First-principles data

r2SCAN meta-GGA gives Li3NbO3 (space group P2_1/c) a magnetic moment per atom of 0.0 μB/atom.
r2SCAN meta-GGA gives CoAgSnGe2 (space group P3121) (remark: the magnetic order is undecided) a magnetic moment per atom of 0.0 μB/atom.
r²SCAN+rVV10 predicts that Be3Sb2P4 (space group P2_1/c) has a magnetic moment per atom of 0.0 μB/atom.
rev-vdW-DF2 predicts that B4CF8 (space group I-4) has a magnetic moment per atom of 0.0 μB/atom.
r²SCAN+U gives Mn2IrO6 (space group P-42_1m) (remark: the magnetic order is undecided) a magnetic moment per atom of 0.0 μB/atom.
r²SCAN+rVV10 predicts that Ga3SbTe3 (space group R3m) has a magnetic moment per atom of 0.0 μB/atom.
r2SCAN meta-GGA predicts that K4LiSn2N3 (space group P41212) has a magnetic moment per atom of 0.1 μB/atom.
r2SCAN meta-GGA gives Sc2W (space group P-3) (remark: the magnetic order is undecided) a magnetic moment per atom of 0.0 μB/atom.